First-principles data

rev-vdW-DF2 gives the elementary step H2* → 2H* on Mo(110) in the presence of 2.3 acac* per nm² (1.75 nm² cell, acac: acetylacetonate) (remark: the layer has a lower arrangement that the search missed) a stretched H–H distance of the dissociating bond in the transition state of 1.13 angstrom, a magnitude of the imaginary frequency at the transition state in the rigid-slab approximation of 924 1/cm, a Q_ads^TS (Bader, net) of -0.36 e and a zero-point energy contribution to the forward activation barrier of -0.08 eV.